When Ni2FeCo (Pmm2, no. 25) is calculated with GGA-PBE, the net spin moment is 1.4 Bohr magnetons per atom.
We ran GGA-PBEsol on Pb2TiSnO6 (Pmm2, no. 25) (shear strain of +1.12% between the [100] and [001] directions) and found that its avg. NN distance rNN is 2.027 Å, its d_min(Pb–first shell) is 2.446 Å and its longest center-to-vertex distance in the Pb coordination polyhedron is 3.022 Å.
When GeSi2 (C2/m, no. 12) is calculated with DFT-LDA, the calculated electronic band gap is 0.4 eV.
We ran GGA-PBEsol on Rb2SnBr4Cl2 (I4/mmm, no. 139) and found that its ΔHf is -1.4 eV atom⁻¹.